Al7Cu2NiPt2 (space group Cm)
functional: AM05
remark: doubtful: it includes the strain energy of another functional's geometry
E_form: -0.41 eV/atom

Al6ZrSc2(10-10) slab (space group P6/mmm), 13.3 Å thick
functional: HSE06
electron work function: 4.31 eV